Measurements on KClO3 (P21/m) find a refractive index of 1.409 (monoclinic, at 589 nm, lower of two listed indices) and a size of the birefringence of 0.115 (at 589 nm). Calculations on monoclinic chlorate of potash with r2SCAN shifted to the HSE06 gap yield a refractive index extrapolated to infinite wavelength of 1.57, an ion-clamped dielectric constant of 2.47, a n(589 nm) of 1.59, an optical anisotropy Δn in the long-wavelength limit of 0.177, a birefringence Δn at 589 nm of 0.186 and an Abbe number V_d of 58.
Calculations on Eu₂I₅K (P2₁/c) with r2SCAN+rVV10 shifted to the HSE06 gap yield a refractive index extrapolated to infinite wavelength of 1.93, an ion-clamped dielectric constant of 3.71, a n(589 nm) of 1.97, an optical anisotropy Δn in the long-wavelength limit of 0.003, a birefringence Δn at 589 nm of 0.005 and an Abbe number V_d of 26.
With r2SCAN+U shifted to the HSE06 gap, we obtain for CrF₆KSr (P3̄1c) a refractive index extrapolated to infinite wavelength of 1.42, an ion-clamped dielectric constant of 2.03, a n(589 nm) of 1.43, an optical anisotropy Δn in the long-wavelength limit of 0.026, a birefringence Δn at 589 nm of 0.027 and an Abbe number V_d of 81.
With r2SCAN+rVV10 shifted to the HSE06 gap, we obtain for Li₃Mg₅PbSb₃ (R3m) a refractive index extrapolated to infinite wavelength of 3.21, an ion-clamped dielectric constant of 10.3, a n(589 nm) of 4.12, an optical anisotropy Δn in the long-wavelength limit of 0.099, a birefringence Δn at 589 nm of 0.357 and an E_onset (direct absorption, α = 1/μm) of 1.39 eV.
With r2SCAN shifted to the HSE06 gap, we obtain for B₂O₄Pd (I4̄2d) a refractive index extrapolated to infinite wavelength of 1.94, an ion-clamped dielectric constant of 3.74, a n(589 nm) of 1.98, an optical anisotropy Δn in the long-wavelength limit of 0.051, a birefringence Δn at 589 nm of 0.063 and an Abbe number V_d of 24.
Calculations on Bi₂Na₃PSr₃ (P6̄2m) with r2SCAN shifted to the HSE06 gap+SOC yield a refractive index extrapolated to infinite wavelength of 3.02, an ion-clamped dielectric constant of 9.11, a n(589 nm) of 3.66, an optical anisotropy Δn in the long-wavelength limit of 0.050, a birefringence Δn at 589 nm of 0.577 and an E_onset (direct absorption, α = 1/μm) of 1.15 eV.
Calculations on K₃LaTe₆Y₂ (C2/m) with r2SCAN+rVV10 shifted to the HSE06 gap yield a refractive index extrapolated to infinite wavelength of 2.46, an ion-clamped dielectric constant of 6.04, a n(589 nm) of 2.74, an optical anisotropy Δn in the long-wavelength limit of 0.157, a birefringence Δn at 589 nm of 0.273 and an E_onset (direct absorption, α = 1/μm) of 2.82 eV.
Calculations on CsK₃Mg₂Sn₂ (Pm) with r2SCAN shifted to the HSE06 gap yield a refractive index extrapolated to infinite wavelength of 3.30, an ion-clamped dielectric constant of 10.9, a n(589 nm) of 3.58, an optical anisotropy Δn in the long-wavelength limit of 0.685, a birefringence Δn at 589 nm of 1.588 and an E_onset (direct absorption, α = 1/μm) of 0.82 eV.
Calculations on Sr3GeBr2 (Immm) with r2SCAN+rVV10 shifted to the HSE06 gap yield a refractive index extrapolated to infinite wavelength of 3.04, an ion-clamped dielectric constant of 9.25, a n(589 nm) of 2.80, an optical anisotropy Δn in the long-wavelength limit of 0.528, a birefringence Δn at 589 nm of 0.973 and an E_onset (direct absorption, α = 1/μm) of 0.50 eV.
Calculations on CsK₂NpO₅ (Immm) with r2SCAN shifted to the HSE06 gap+SOC yield a refractive index extrapolated to infinite wavelength of 1.85, an ion-clamped dielectric constant of 3.43, a n(589 nm) of 1.91, an optical anisotropy Δn in the long-wavelength limit of 0.025, a birefringence Δn at 589 nm of 0.017 and an Abbe number V_d of 16.
Calculations on KAuH2 (Pnma) with r2SCAN shifted to the HSE06 gap yield a refractive index extrapolated to infinite wavelength of 1.97, an ion-clamped dielectric constant of 3.89, a n(589 nm) of 2.08, an optical anisotropy Δn in the long-wavelength limit of 0.136, a birefringence Δn at 589 nm of 0.231 and an Abbe number V_d of 11.
With r2SCAN+U shifted to the HSE06 gap, we obtain for Fe₂O₇Zn₃ (Cmc2₁) a refractive index extrapolated to infinite wavelength of 2.99, an ion-clamped dielectric constant of 8.91, a n(589 nm) of 3.88, an optical anisotropy Δn in the long-wavelength limit of 0.366, a birefringence Δn at 589 nm of 0.715 and an E_onset (direct absorption, α = 1/μm) of 1.62 eV.
Calculations on IrNb₂RhSn₂ (Pm) with r2SCAN shifted to the HSE06 gap yield a refractive index extrapolated to infinite wavelength of 4.32, an ion-clamped dielectric constant of 18.7, a n(589 nm) of 6.07, an optical anisotropy Δn in the long-wavelength limit of 0.001, a birefringence Δn at 589 nm of 0.016 and an E_onset (direct absorption, α = 1/μm) of 1.66 eV.
With r2SCAN+U shifted to the HSE06 gap, we obtain for RbKMnF4 (I4mm) a refractive index extrapolated to infinite wavelength of 1.45, an ion-clamped dielectric constant of 2.11, a n(589 nm) of 1.46, an optical anisotropy Δn in the long-wavelength limit of 0.001, a birefringence Δn at 589 nm of 0.002 and an Abbe number V_d of 80.
With r2SCAN shifted to the HSE06 gap, we obtain for Ca₈ClP₅ (I4̄) a refractive index extrapolated to infinite wavelength of 2.66, an ion-clamped dielectric constant of 7.07, a n(589 nm) of 3.03, an optical anisotropy Δn in the long-wavelength limit of 0.035, a birefringence Δn at 589 nm of 0.069 and an E_onset (direct absorption, α = 1/μm) of 2.57 eV.
Calculations on Li2Sr5Cl12 (C2/m) with r2SCAN+rVV10 shifted to the HSE06 gap yield a refractive index extrapolated to infinite wavelength of 1.67, an ion-clamped dielectric constant of 2.80, a n(589 nm) of 1.69, an optical anisotropy Δn in the long-wavelength limit of 0.015, a birefringence Δn at 589 nm of 0.016 and an Abbe number V_d of 48.
Calculations on Br₂ClK (Cm) with r2SCAN+rVV10 shifted to the HSE06 gap yield a refractive index extrapolated to infinite wavelength of 1.99, an ion-clamped dielectric constant of 3.94, a n(589 nm) of 2.11, an optical anisotropy Δn in the long-wavelength limit of 0.996, a birefringence Δn at 589 nm of 1.231 and an E_onset (direct absorption, α = 1/μm) of 3.49 eV.
With r2SCAN+U shifted to the HSE06 gap, we obtain for ZnIn2CrO6 (P1) a refractive index extrapolated to infinite wavelength of 2.21, an ion-clamped dielectric constant of 4.89, a n(589 nm) of 2.38, an optical anisotropy Δn in the long-wavelength limit of 0.229, a birefringence Δn at 589 nm of 0.372 and an E_onset (direct absorption, α = 1/μm) of 2.50 eV.
With r2SCAN shifted to the HSE06 gap, we obtain for InNa₂O₄Y (P2/m) a refractive index extrapolated to infinite wavelength of 1.84, an ion-clamped dielectric constant of 3.37, a n(589 nm) of 1.87, an optical anisotropy Δn in the long-wavelength limit of 0.085, a birefringence Δn at 589 nm of 0.091 and an Abbe number V_d of 33.
With r2SCAN+rVV10 shifted to the HSE06 gap, we obtain for strontium selenogallate (Cccm) a refractive index extrapolated to infinite wavelength of 2.42, an ion-clamped dielectric constant of 5.86, a n(589 nm) of 2.56, an optical anisotropy Δn in the long-wavelength limit of 0.195, a birefringence Δn at 589 nm of 0.230 and an Abbe number V_d of 14.
With r2SCAN shifted to the HSE06 gap, we obtain for F₇NbSr (P2₁/m) a refractive index extrapolated to infinite wavelength of 1.59, an ion-clamped dielectric constant of 2.54, a n(589 nm) of 1.61, an optical anisotropy Δn in the long-wavelength limit of 0.014, a birefringence Δn at 589 nm of 0.014 and an Abbe number V_d of 64.
With r2SCAN shifted to the HSE06 gap, we obtain for Ca₅Ge₂P₆ (Pbam) a refractive index extrapolated to infinite wavelength of 3.20, an ion-clamped dielectric constant of 10.3, a n(589 nm) of 3.52, an optical anisotropy Δn in the long-wavelength limit of 0.373, a birefringence Δn at 589 nm of 0.227 and an E_onset (direct absorption, α = 1/μm) of 0.83 eV.
Calculations on BaNbO₆U (P3̄1c) with r2SCAN+U shifted to the HSE06 gap yield a refractive index extrapolated to infinite wavelength of 1.98, an ion-clamped dielectric constant of 3.92, a n(589 nm) of 2.03, an optical anisotropy Δn in the long-wavelength limit of 0.162, a birefringence Δn at 589 nm of 0.181 and an Abbe number V_d of 29.
Calculations on C₈H₂CdCl₂O₄ (P2₁/c) with r2SCAN+rVV10 shifted to the HSE06 gap yield a refractive index extrapolated to infinite wavelength of 1.86, an ion-clamped dielectric constant of 3.47, a n(589 nm) of 1.92, an optical anisotropy Δn in the long-wavelength limit of 0.414, a birefringence Δn at 589 nm of 0.475 and an Abbe number V_d of 18.
Calculations on Cl₈Cu₂KTi (P1̄) with r2SCAN+U+rVV10 shifted to the HSE06 gap yield a refractive index extrapolated to infinite wavelength of 2.29, an ion-clamped dielectric constant of 5.23, a n(589 nm) of 1.97, an optical anisotropy Δn in the long-wavelength limit of 0.563, a birefringence Δn at 589 nm of 0.473 and an E_onset (direct absorption, α = 1/μm) of 0.93 eV.
Calculations on Y2Te5O13 (P-1) with r2SCAN+rVV10 shifted to the HSE06 gap yield a refractive index extrapolated to infinite wavelength of 2.07, an ion-clamped dielectric constant of 4.30, a n(589 nm) of 2.13, an optical anisotropy Δn in the long-wavelength limit of 0.064, a birefringence Δn at 589 nm of 0.073 and an Abbe number V_d of 25.
With r2SCAN shifted to the HSE06 gap, we obtain for GeK₂O₁₂Te₃ (R3̄m) a refractive index extrapolated to infinite wavelength of 1.82, an ion-clamped dielectric constant of 3.31, a n(589 nm) of 1.86, an optical anisotropy Δn in the long-wavelength limit of 0.048, a birefringence Δn at 589 nm of 0.051 and an Abbe number V_d of 29.
With r2SCAN+rVV10 shifted to the HSE06 gap, we obtain for C₁₉H₂₀INO₃ (P1) a refractive index extrapolated to infinite wavelength of 2.06, an ion-clamped dielectric constant of 4.23, an optical anisotropy Δn in the long-wavelength limit of 0.946, a birefringence Δn at 589 nm of 1.884, an E_onset (direct absorption, α = 1/μm) of 2.01 eV and a calculated blueshift of the absorption onset from the bandgap of 0.00 eV.
With r2SCAN+rVV10 shifted to the HSE06 gap, we obtain for AuF₄Pb (P1̄) a refractive index extrapolated to infinite wavelength of 2.05, an ion-clamped dielectric constant of 4.22, a n(589 nm) of 2.24, an optical anisotropy Δn in the long-wavelength limit of 0.578, a birefringence Δn at 589 nm of 0.913 and an E_onset (direct absorption, α = 1/μm) of 2.51 eV.
With r2SCAN shifted to the HSE06 gap+SOC, we obtain for Sr5Bi2OS (P4/mmm) a refractive index extrapolated to infinite wavelength of 2.71, an ion-clamped dielectric constant of 7.33, a n(589 nm) of 3.02, an optical anisotropy Δn in the long-wavelength limit of 0.054, a birefringence Δn at 589 nm of 0.051 and an E_onset (direct absorption, α = 1/μm) of 1.08 eV.
With r2SCAN shifted to the HSE06 gap, we obtain for La4Ti3O12 (R-3) a refractive index extrapolated to infinite wavelength of 2.24, an ion-clamped dielectric constant of 5.02, a n(589 nm) of 2.30, an optical anisotropy Δn in the long-wavelength limit of 0.118, a birefringence Δn at 589 nm of 0.128 and an Abbe number V_d of 27.
With r2SCAN shifted to the HSE06 gap, we obtain for AlCuF₆K (Pnma) a refractive index extrapolated to infinite wavelength of 1.41, an ion-clamped dielectric constant of 1.99, a n(589 nm) of 1.42, an optical anisotropy Δn in the long-wavelength limit of 0.032, a birefringence Δn at 589 nm of 0.035 and an Abbe number V_d of 89.